polar orthorhombic (Pca21) ZrO2 with uncompensated vacancies on 6.25% of the O sites, stress-free, Zr32O60 cell, single domain, axis 1 the long one and 3 along the polarization as counted from fluorite by DFT-HSE06 (remark: not checked against measurements) -> elastic constant C11 348 GPa, elastic constant C22 371 GPa, elastic constant C33 327 GPa, elastic constant C23 116 GPa, elastic constant C13 100 GPa, elastic constant C12 140 GPa
polar orthorhombic (Pca21) ZrO2 with Pb on 6.25% of the cation sites and compensating vacancies on 3.12% of the O sites, fully relaxed, one Zr30Pb2O62 special quasirandom structure (SQS), single-domain, x_1 along the long axis and x_3 along P, with P referenced to fluorite by DFT-HSE06 (remark: not checked against measurements) -> elastic constant C11 311 GPa, elastic constant C22 343 GPa, elastic constant C33 340 GPa, elastic constant C23 111 GPa, elastic constant C13 85 GPa, elastic constant C12 110 GPa
wurtzite-structure AlN containing 25 at.% magnesium and 12.5 at.% vanadium relative to total cations, fully relaxed, single Al30Mg12V6N48 SQS, single domain by DFT-r2SCAN (remark: not checked against measurements; the gap is narrow, which makes responses unsure) -> elastic constant C11 316 GPa, elastic constant C12 125 GPa, elastic constant C13 109 GPa, elastic constant C33 251 GPa, elastic constant C44 94 GPa
wurtzite-structure ZnO containing 4.17 at.% sodium and 4.17 at.% aluminum relative to total cations, fully relaxed, single Zn44Na2Al2O48 SQS, single domain by r²SCAN+rVV10 (remark: not checked against measurements) -> elastic constant C11 205 GPa, elastic constant C12 128 GPa, elastic constant C13 113 GPa, elastic constant C33 213 GPa, elastic constant C44 37 GPa
polar orthorhombic (Pca21) ZrO2 with La on 12.5% of the cation sites and compensating vacancies on 3.12% of the O sites, (001)-oriented film, ε = 0% (biaxial), one Zr28La4O62 special quasirandom structure, monodomain, x1 along the long cell axis, x3 along P referenced to fluorite by DFT-PBEsol (remark: not checked against measurements; the polar phase is strongly distorted) -> elastic constant C11 287 GPa, elastic constant C22 362 GPa, elastic constant C33 352 GPa, elastic constant C23 133 GPa, elastic constant C13 96 GPa, elastic constant C12 118 GPa
polar orthorhombic (Pca21) ZrO2 with Mg on 3.12% of the cation sites and compensating vacancies on 1.56% of the O sites, (001)-oriented film, ε = -1% (biaxial), one Zr31MgO63 special quasirandom structure, monodomain, x1 along the long cell axis, x3 along P referenced to fluorite by DFT-PBEsol (remark: not checked against measurements) -> elastic constant C11 382 GPa, elastic constant C22 370 GPa, elastic constant C33 378 GPa, elastic constant C23 134 GPa, elastic constant C13 123 GPa, elastic constant C12 165 GPa
ZrO2 (polar orthorhombic, No. 29) doped with Ba and Nb on 3.12% and 6.25% of the cation sites respectively, fully relaxed, one Zr29Nb2BaO64 special quasirandom structure (SQS), single-domain, x_1 along the long axis and x_3 along P, with P referenced to fluorite by DFT (LDA) (remark: not checked against measurements) -> elastic constant C11 371 GPa, elastic constant C22 370 GPa, elastic constant C33 337 GPa, elastic constant C23 125 GPa, elastic constant C13 117 GPa, elastic constant C12 156 GPa
wurtzite GaN with Y on 33.3% of the cation sites, (0001) film at +1% biaxial strain, one quasi-random Ga32Y16N48 cell, single domain by DFT-r2SCAN (remark: not checked against measurements) -> elastic constant C11 228 GPa, elastic constant C12 119 GPa, elastic constant C13 110 GPa, elastic constant C33 206 GPa, elastic constant C44 68 GPa
polar orthorhombic (Pca21) ZrO2 with Y on 18.8% of the cation sites and compensating vacancies on 4.69% of the O sites, fully relaxed, one Zr26Y6O61 special quasirandom structure (SQS), single-domain, x_1 along the long axis and x_3 along P, with P referenced to fluorite by DFT-HSE06 (remark: not checked against measurements; the polar phase is strongly distorted; a more distorted form of the stress-free polar phase is lower) -> elastic constant C11 299 GPa, elastic constant C22 378 GPa, elastic constant C33 383 GPa, elastic constant C23 126 GPa, elastic constant C13 90 GPa, elastic constant C12 116 GPa
gadolinium-doped wurtzite GaN (16.7% of cation sites), (0001) film, +2% biaxial strain, one Ga40Gd8N48 SQS, single-domain by DFT (LDA) (remark: not checked against measurements) -> elastic constant C11 265 GPa, elastic constant C12 114 GPa, elastic constant C13 106 GPa, elastic constant C33 263 GPa, elastic constant C44 80 GPa
wurtzite AlN with Ca on 16.7% of the cation sites and Hf on 16.7% of the cation sites, (0001) film at -1% biaxial strain, one quasi-random Al32Ca8Hf8N48 cell, single domain by DFT-r2SCAN (remark: not checked against measurements) -> elastic constant C11 280 GPa, elastic constant C12 134 GPa, elastic constant C13 116 GPa, elastic constant C33 243 GPa, elastic constant C44 77 GPa
Y-doped ferroelectric orthorhombic ZrO2 (Pca2_1, 12.5% of cation sites) with charge-compensating vacancies on 3.12% of the O sites and the dopants successively filling adjacent cation planes perpendicular to the a axis, zero stress, Zr28Y4O62 supercell, single domain, axis 1 ∥ long axis, axis 3 ∥ P (fluorite reference) by DFT-r2SCAN (remark: not checked against measurements; the polar phase is strongly distorted) -> elastic constant C11 320 GPa, elastic constant C22 392 GPa, elastic constant C33 380 GPa, elastic constant C23 124 GPa, elastic constant C13 99 GPa, elastic constant C12 118 GPa
polar orthorhombic (Pca21) ZrO2 with Sc on 6.25% of the cation sites and compensating vacancies on 1.56% of the O sites, (001)-oriented film, ε = +3% (biaxial), one Zr30Sc2O63 special quasirandom structure, monodomain, x1 along the long cell axis, x3 along P referenced to fluorite by DFT (LDA) (remark: not checked against measurements) -> elastic constant C11 239 GPa, elastic constant C22 340 GPa, elastic constant C33 323 GPa, elastic constant C23 104 GPa, elastic constant C13 76 GPa, elastic constant C12 65 GPa
zirconium-doped wurtzite AlN (6.25% of the cation sites) with 2.08% compensating cation vacancies, (0001) film, +1% biaxial strain, one Al44Zr3N48 SQS, single-domain by DFT-r2SCAN (remark: not checked against measurements) -> elastic constant C11 352 GPa, elastic constant C12 127 GPa, elastic constant C13 108 GPa, elastic constant C33 294 GPa, elastic constant C44 119 GPa
wurtzite-structure AlN containing 8.33 at.% calcium and 8.33 at.% zirconium relative to total cations, (0001) film, +1% biaxial strain, one Al40Ca4Zr4N48 SQS, single-domain by DFT (LDA) (remark: not checked against measurements) -> elastic constant C11 310 GPa, elastic constant C12 134 GPa, elastic constant C13 121 GPa, elastic constant C33 249 GPa, elastic constant C44 100 GPa
magnesium-doped wurtzite ZnO (50% of cation sites) with dopants filling consecutive basal planes in turn, Zn24Mg24O48 supercell, cell relaxed to zero stress, no domain walls by DFT-PBEsol (remark: not checked against measurements) -> elastic constant C11 198 GPa, elastic constant C12 112 GPa, elastic constant C13 98 GPa, elastic constant C33 173 GPa, elastic constant C44 43 GPa